Relaxed structures from a DFT study of N on O's site next to N on O's site in ZrO2 (P21/c); on the O site with 3 Zr at a mean 2.09 Å and the O site with 3 Zr at a mean 2.09 Å

They can include metastable forms, forms that only their symmetry keeps from distorting, and reference structures, such as a clean host or a free molecule. Many lattices were held, and may come from another functional. Learned potentials proposed many of the starting structures, and made any amorphous part.

A supercell with the defect (2 N, 94 O and 48 Zr atoms, charge +1, net moment 1 μB), relaxed in HSE06:
144
Lattice="-4.2917 -10.4497 -5.2508 4.2917 -10.4497 5.2508 -11.1685 5.2249 5.2802" pbc="T T T"
Zr -3.389 -10.223 -3.734
O -4.976 -9.121 -2.74
O -4.633 -11.802 -2.502
O -4.496 -6.565 -2.49
O -7.733 -9.639 -1.947
O -2.563 -4.214 -1.852
O -2.579 -14.767 -1.836
O -2.639 -9.551 -1.841
Zr -6.074 -5.446 -1.521
Zr -6.007 -10.598 -1.431
Zr -3.804 -13.305 -1.08
Zr -8.956 -8.086 -1.113
Zr -3.797 -8.036 -1.093
O -7.221 -12.158 -0.875
O -2.104 -17.358 -0.772
O -2.131 -12.148 -0.777
O -7.256 -6.966 -0.8
O -12.402 -6.937 -0.768
O -2.118 -6.907 -0.773
O -0.208 -3.959 -0.151
O -0.225 -19.615 -0.113
O -5.38 -14.393 -0.113
O -0.22 -14.391 -0.121
O -10.523 -9.189 -0.111
O -5.37 -9.174 -0.102
O -0.231 -9.178 -0.123
O -10.556 -3.964 -0.101
O -5.374 -3.945 -0.117
O -4.924 -11.701 0.15
O -10.067 -6.518 0.135
O -4.944 -6.495 0.142
O -8.166 -8.791 0.733
O -3.047 -13.967 0.79
O -3.044 -8.737 0.789
O -3.014 -3.565 0.805
O -13.358 -3.519 0.817
O -8.215 -3.54 0.789
N -2.538 -0.896 0.924
Zr -1.353 -18.05 1.105
Zr -6.49 -12.842 1.102
Zr -1.338 -12.842 1.113
Zr -11.645 -7.62 1.125
Zr -6.508 -7.606 1.121
Zr -1.333 -7.623 1.111
Zr -1.206 -2.523 1.113
Zr -11.65 -2.387 1.13
Zr -6.533 -2.403 1.117
Zr -4.348 0.269 1.437
Zr -4.253 -15.454 1.538
Zr 0.909 -15.435 1.53
Zr -9.398 -10.233 1.53
Zr -9.415 -5.012 1.54
Zr -4.238 -5.014 1.548
Zr 0.957 -5.046 1.529
Zr -4.24 -10.221 1.555
Zr 0.902 -10.235 1.551
O -2.535 -16.56 1.847
O -7.691 -11.354 1.833
O -2.554 -11.36 1.85
O -7.72 -6.161 1.869
O -2.543 -6.153 1.867
O -12.874 -6.146 1.874
O -7.703 -0.912 1.863
O -5.821 -14.325 2.508
O -0.659 -14.342 2.512
O -10.959 -9.112 2.519
O -5.816 -9.097 2.512
O -0.656 -9.128 2.503
O -0.604 -3.953 2.534
O -10.976 -3.887 2.528
O -5.81 -3.879 2.515
O -5.837 1.369 2.523
O -0.198 -6.585 2.749
O -5.343 -1.328 2.739
O -5.356 -17.011 2.76
O -10.496 -11.799 2.767
O -5.373 -11.787 2.763
O -0.231 -11.805 2.766
O -10.53 -6.566 2.774
O -5.376 -6.56 2.776
O -10.52 -1.346 2.772
O -8.63 -14.763 3.43
O -3.489 -14.78 3.425
O -8.611 -9.51 3.393
O -3.489 -9.54 3.429
O 1.724 -9.456 3.366
O -8.622 -4.306 3.401
O -3.473 -4.328 3.427
O -8.624 0.893 3.43
Zr -6.919 -15.895 3.747
Zr -6.928 -10.664 3.736
Zr -1.803 -10.689 3.728
Zr -1.771 -5.459 3.74
Zr -12.071 -0.223 3.744
Zr -6.926 -0.232 3.745
Zr -12.052 -10.671 3.765
Zr -12.088 -5.449 3.76
Zr -6.93 -5.438 3.751
Zr 0.491 -8.041 4.142
Zr -4.666 -2.823 4.143
Zr -9.82 -13.274 4.177
Zr -4.699 -13.287 4.159
Zr 0.445 -13.289 4.197
Zr -9.827 -8.055 4.175
Zr -4.692 -8.051 4.171
Zr -9.832 -2.851 4.172
Zr -9.799 2.395 4.153
O -3.021 -12.165 4.469
O -8.134 -12.141 4.495
O -8.162 -6.875 4.546
O -2.988 -6.928 4.486
O -8.132 -1.71 4.497
N 1.913 -11.787 4.913
O -6.249 -9.178 5.141
O -1.113 -9.167 5.121
O -6.233 -3.955 5.143
O -10.939 -11.706 5.41
O -5.801 -11.724 5.396
O -0.752 -11.713 5.375
O -10.955 -6.494 5.412
O -5.804 -6.494 5.406
O -0.652 -6.48 5.378
O -10.937 -1.277 5.404
O -5.786 -1.281 5.38
O -10.906 3.936 5.386
O -9.038 -8.775 6.027
O 1.196 -8.672 6.045
O -9.028 -3.586 6.029
O -3.906 -3.493 6.037
O -3.917 -8.735 6.06
O -9.057 1.698 6.057
Zr -7.362 -7.617 6.391
Zr -2.222 -7.591 6.363
Zr -7.346 -2.411 6.363
Zr -5.109 -10.229 6.787
Zr -5.101 -4.994 6.789
O -8.572 -11.358 7.141
O -3.405 -6.112 7.107
O -8.544 -0.938 7.131
O -8.64 -6.261 7.295
O -6.659 -9.106 7.768
O -6.681 -3.896 7.782
O -6.224 -6.554 8.022
Zr -7.762 -5.406 9.018
